formula  symmetry  system  theory  remark  result
gaseous NbCl2  -  name: niobium dichloride  ωB97X-D3(BJ)  -  zero-point energy 0.052 eV
(2×1)-reconstructed Si(100) carrying one F on every dimer atom  -  etch step (*Si)SiF3 + *Ge-F → *Si + *Ge + SiF4(g) (SiF4 leaving, with a neighbour's F; once the site has reacted with 2 F2; Ge in place of one of the site's Si neighbours), 1.18 nm² supercell  RPBE//r²SCAN+rVV10  r2SCAN+rVV10 missed its lab check on desorption  ΔE_r for forming the separated products -1.22 eV; E_des(product) -0.26 eV
MgO  -  C dopant on an O site, neutral defect with 2 unpaired electrons  HSE06 (partly with r²SCAN force constants) + T-matrix and Boltzmann transport  the same calculation in r2SCAN missed its lab check; leaves out scattering by the defect's spin or reorientation; the change in the bonds probably reaches beyond the atoms calculated  lattice thermal conductivity at room temperature for a defect concentration of 1 × 10¹⁷ cm⁻³ 54.9 W/m·K; k_L (300 K, defect conc. 1e18 cm⁻³) 54.7 W/m·K; lattice thermal conductivity (LTC) with 1 × 10^19 defects/cm^3 at room temperature 53.7 W/m·K; κ_ph (T = 300 K, N_def = 1 × 10²⁰ cm⁻³) 46.0 W/m·K; lattice thermal conductivity κ_L (300 K, 1e21 defects/cm³) 25.5 W/m·K
Ta  Im-3m, #229  N interstitial, in the lowest-energy configuration along its migration path  RPBE  the same calculation in PBEsol missed its lab check  lowest principal value of the force dipole tensor (positive when it dilates the crystal) 4.8 eV; median of the three elastic dipole tensor eigenvalues (positive when the crystal tends to expand) 4.8 eV; P_1 (elastic dipole principal values ordered P_1 ≥ P_2 ≥ P_3, positive for dilatation of the crystal) 12.8 eV
cubic In₂O₃  -  Y dopant on an In site, charge +1, spin 1/2, on the In site with 6 O at a mean 2.19 Å, about C2 symmetry, nucleus: In with 6 O at 2.12 to 2.23 Å, 4.96 Å from the atom with the most spin, mean of 2 alike  HSE06  the isotropic part lacks core polarization  isotropic hyperfine coupling constant a_iso for ¹¹⁵In -15.1 MHz; axial hyperfine parameter b for indium-115 (with A∥ = a + 2b) 0.49 MHz
amorphous InGaZnO₄ quenched at 270 K/ps  -  O atom (of those within 4 Å) whose 1s level changes most at an O vacancy (charge 0)  LAK ΔSCF on r²SCAN geometries  not checked against measurements; a learned potential made the glass; some sites may ionize in a larger cell; some sites aren't minima in HSE06; some sites include a lasting rearrangement of the glass  relative O 1s binding energy (O mean in the defect-free film set to zero), mean across the 3 sites with 2 In + 2 Zn coordination -0.40 eV; ΔE_B(O 1s) relative to the O average in the defect-free film (mean of the 4 sites coordinated to 3 In) -0.78 eV; average O 1s binding energy shift of the 3 O atoms coordinated by 1 In, 1 Ga and 1 Zn, with respect to the O average in the defect-free film 0.17 eV
gas-phase reaction MoCl5 + B(OH)(OSiH3)2 → Mo(OB(OSiH3)2)Cl4 + HCl  -  second reactant: a molecular model of boron's hydroxyl; surface modeled: silica  ωB97M-V//ωB97X-D3(BJ)  -  κ_Eck at 100 °C for the highest-lying TS 1.6; κ_Eck at 200 °C for the highest-lying TS 1.3; κ_Eck at 300 °C for the highest-lying TS 1.2; κ_Eck at 400 °C for the highest-lying TS 1.2
Si-H bond oxidation by H₂O₂ in water (SiGe cluster model Si(GeH₃)₂(OH)-H)  -  extra explicit H2O: 3, etchant: 1 mol/L, reaction type: multistep oxidation  B3LYP-D4/C-PCM  this method missed its lab check  ΔG(lower → upper point) at T = 25 °C using the barrier-determining pair from ωB97M-V 109.2 kJ/mol
gaseous Sc(OH)3  -  name: trihydroxoscandium  B2GP-PLYP-D3(BJ)//ωB97X-D3(BJ)  not checked against measurements  vertical ionisation energy (VIE) 10.65 eV; adiabatic IP 10.19 eV; adiabatic electron affinity EA_ad 0.20 eV; negative-ion vertical detachment energy 0.54 eV
Si–O scission by HF(aq) + H₃O⁺(aq) in the SiF₃-OGe(OH)₃ cluster representing the oxide of SiGe  -  associative reaction path, 1 M etchant as a preformed complex, 3 added explicit waters  ωB97M-V/SMD//B3LYP-D4  this method missed its lab check  gas-phase electronic energy term in the Gibbs free energy barrier ΔG‡ at 25 °C -6.6 kJ/mol; solvation part of ΔG_act (continuum model, T = 25 °C) -32.9 kJ/mol; ΔZPVE term in ΔG‡ (25 °C) 15.4 kJ/mol; thermal enthalpy term ΔH‡_therm of the Gibbs energy of activation at 25 °C -3.2 kJ/mol; −TΔS‡ at 25 °C 65.1 kJ/mol
interstitial O near the interface of amorphous HfO2 on amorphous InGaZn4O7  -  1.2 Å into the amorphous HfO2 from interface 1, bonded to 2 O at charge +2, bonded to 2 Hf + 1 Zn at charge -2  HISS  one site in one model; the defect moves or rebonds away from this site; its depth differs with its charge; the same calculation in HSE06 missed its lab check  ε(+2/0) − E_VBM, a-InGaZn₄O₇ 1.43 eV
Be_Ga substitutional defect at the 180° DW on (10-10) in wz-GaN  -  inversion domain boundary of zigzag IDB* type, charge state -1, wall area per defect 99 Å²  r²SCAN on r²SCAN+rVV10 geometries  not checked against measurements; uncorrected for its images' field, which can attract the wall  binding energy of the defect to the domain wall, positive for attraction 0.148 eV; magnitude of ΔE between the domains on either side of the wall 0.000 eV
sinoite (Si₂ON₂)  -  Hf dopant on a Si site, growth conditions chosen to minimise the dopant's formation energy, chemical potentials of -2.08 eV (Hf) and 0 eV (Si) referenced to the elements  r²SCAN with HSE06 band edges  not converged with the cell's size; an unsure finite-size correction; not checked against measurements  defect formation energy ΔH_D,q (q = -3, E_F = E_V) 20.12 eV; defect formation energy ΔH_D,q (q = -4, E_F = E_V) 27.24 eV
loss of one Br atom from adsorbed SiBr₃Cl to the surface, forming SiBr₂Cl* and Br*, on Si-terminated TaSi₂(10-12)  -  -  optB88-vdW//rev-vdW-DF2  the same calculation in rev-vdW-DF2 missed its lab check  forward activation barrier from the adsorbed reactant 0.38 eV; E_a,app (from the gas-phase reactant) -0.25 eV
Ta-for-W substitution in a suspended 2H Janus WSSe monolayer  -  -  rev-vdW-DF2  such values missed their lab check  trap level E_t − E_v (0/−) 0.47 eV; trap depth E_c − E_t (0/−) 1.28 eV; ε(0/-1) vs. vacuum -5.17 eV
the gas-phase reaction [GaH2(NEt2)]2 → 2 GaH2(NEt2)  -  -  a collision-limit estimate on PBE0-D3(BJ)  not checked against measurements  log₁₀ of the upper-bound high-pressure-limit rate coefficient in s⁻¹ at 200 °C 0.1; log₁₀ of the upper-bound high-pressure-limit rate coefficient in s⁻¹ at 300 °C 3.7; log₁₀ of the upper-bound high-pressure-limit rate coefficient in s⁻¹ at 400 °C 6.2
gaseous Mo(CO)2(PMe3)⁻  -  doublet, anion of: dicarbonyl(trimethylphosphine)molybdenum  ωB97X-D3(BJ)  -  charge on the Mo atom from Hirshfeld population analysis (HPA) -0.21 e; sum of the C and O Hirshfeld charges in each carbonyl ligand -0.38 e; Hirshfeld charge on the trimethylphosphine ligand -0.03 e; Hirshfeld ρ_s(Mo) 0.92; Hirshfeld α − β electron population per carbonyl ligand 0.01; PMe3 Hirshfeld spin population 0.07
gas-phase reaction Ni(tmeda)Cl2 → NiCl2 + tmeda  -  tmeda: tetramethylethylenediamine  a collision-limit estimate on PBE0-D3(BJ) with Lindemann falloff  not checked against measurements  common logarithm of an upper bound to k in s⁻¹ at 300 °C, N₂ bath gas at 100 Pa -1.5
aqueous-phase scission of the germanium–tin bond in GeF₃-SnH₃ (a molecular model for GeSn) by the F⁻ ion  -  associative pathway, 3 additional explicit waters, etchant concentration 1 mol/L  LC-ωPBE-D3(BJ)/SMD//B3LYP-D4  this method missed its lab check  ΔG‡(25 °C, largest rise from reactants or any earlier minimum) 131.4 kJ/mol; log10 of the Eyring rate constant per bond (s⁻¹) at 25 °C and 1 M etchant -10.2
SiH3OC(CH3)(CHC(CH3)(O)) adsorbed on Ru/Si-terminated CsCl-type RuSi(110)  -  -  RPBE//rev-vdW-DF2  the same calculation in rev-vdW-DF2 missed its lab check; a lower, chelated state may have been missed  E_ad (negative = bound) -0.24 eV; formation energy relative to CH₄(g), H₂O(g), SiH₄(g) and H₂(g) 5.97 eV
the reaction PtF5* → PtF4* + F* on Si-terminated PtSi(011) (axes b < a < c)  -  -  r²SCAN+rVV10//rev-vdW-DF2  this method puts whole depositions too far uphill  ΔE_rxn (species adsorbed separately) -3.24 eV
Cu  Fm-3m  free-standing 3.92 nm thick (111) film, 19 atomic layers, 300 K, current along [10-1]  r²SCAN  not checked against measurements  ballistic electrical conductance per unit width with a rigid -0.2 eV shift of the Fermi level 57.9 G₀/nm; ballistic electrical conductance per unit width with a rigid -0.1 eV shift of the Fermi level 58.3 G₀/nm; ballistic electrical conductance per unit width with a rigid +0.1 eV shift of the Fermi level 59.1 G₀/nm; ballistic electrical conductance per unit width with a rigid +0.2 eV shift of the Fermi level 59.2 G₀/nm
zincblende Si₀.₅Ge₀.₅  -  F interstitial, an ordered alloy, charge +1, atom: F with 1 Si at 1.69 Å and 1 Ge at 1.97 Å, part of the defect  r²SCAN ΔSCF  such values missed their lab check, which had only other elements; metastable, as the same atoms form a lower defect; one k-point can split like atoms by about 0.3 eV  F 1s core-level binding energy shift relative to interstitial F in charge state -1 3.43 eV; initial-state term of ΔE_B(F 1s) (reference: interstitial F, defect charge -1) 2.91 eV; core-hole screening contribution to the F 1s binding-energy shift with respect to the fluorine interstitial with charge -1 0.52 eV
amorphous Al₂O₃ with 7.2×10¹⁴ OH/cm²  -  bis(ethylcyclopentadienyl)ruthenium adsorbed on a full inhibitor layer of aniline (bound by aniline + OH* → C6H6N* + H2O; 4.5 per nm²), less one molecule per cell,, surface cell area 1.11 nm²  ωB97M-V//r²SCAN+rVV10  not checked against measurements; crowded by its periodic images; one patch of a glass that a learned potential made; the slab has a lower form  energy of molecular adsorption, with negative values meaning bound -0.84 eV
HCOOH → HCO + OH (gas phase)  -  parent molecule: formic acid  ωB97M-V//ωB97X-D3(BJ)  not checked against measurements  bond dissociation energy (BDE) at 0 K 4.64 eV
nitrogen incorporated in place of oxygen in an amorphous oxide of In, Ga and Zn in the atomic ratio 2:3:1  -  O site with bond lengths of 1.94, 2.06 Å (O–Ga) and 2.23, 2.37 Å (O–In) before defect formation, ε_F at the CBM, μ = ½E(N₂) and ½E(O₂)  DD-PBE0  a learned potential made the glass; not checked against measurements, and a related check on crystals missed; a single hole may be bound too weakly; one site in one model  E_f (q = 0) 4.79 eV
atomic Al on Ru(10-15)  -  -  rev-vdW-DF2  -  d_min(Al–Ru), adsorbate Al to surface Ru 2.54 Å
surface reaction Ti(N(CH₃)₂)2Cl₂(ads) + AlH₃(ads) → Ti(N(CH₃)₂)2Cl(ads) + AlH₃Cl(ads) on aluminum-terminated γ-TiAl(110)  -  -  optB88-vdW//rev-vdW-DF2  this method puts whole depositions too far uphill; a bond is so stretched that an adsorbate may be little more than its pieces  ΔE_rxn (species adsorbed separately) -0.35 eV
one H adatom on pristine θ-TaN(0001) with Ta termination  -  -  rev-vdW-DF2  -  shortest adatom–Ta bond length at the saddle point of the hop with the lowest activation energy 1.93 Å; height above the topmost atom of the clean surface at the saddle point of the lowest-barrier hop 1.25 Å; q_Bader at the saddle point of the easiest hop -0.54 e; absolute value of the Hirshfeld-projected spin moment on the adatom, easiest-hop TS 0.00 μ_B
GaN  -  Ge dopant on a N site, charge +2, spin 3/2, about C3v symmetry, nucleus: Ga with 3 N at 1.90 Å and 1 Ge at 2.41 Å, 2.41 Å from the atom with the most spin  PBEsol on HSE06 geometries  -  e²qQ/h for ⁶⁹Ga 52.0 MHz; N↑ − N↓ in the atom's Voronoi cell 0.110 electrons
a-SiO₂ with OH coverage of 4.1 nm⁻²  -  C atom (in C4H8O; bonded to 2 H and 2 C; C-C 1.52 Å) of reacted butanal (inserted into a surface Si-O bond), θ = 0.69 nm⁻²  HSE06 ΔSCF on r²SCAN+rVV10 geometries  not checked against measurements; one small patch, and a learned potential made the glass; the surface is metastable, as it has a lower form; other products may be lower  core-level C 1s binding-energy shift (relative to C bonded to 2 H and 2 C in gaseous butanal, 1.52 and 1.52 Å from its heavy neighbours) -0.68 eV
lone Pd adatom on a single pseudomorphic Pd layer supported on W(110)  -  -  r²SCAN+rVV10  not checked against measurements; the added element's arrangement is assumed  lowest hopping diffusion barrier 0.325 eV